Calculated properties

Compound  Symmetry  Theory  E_form [eV/atom]
LiMnF3  P21  r²SCAN  -2.97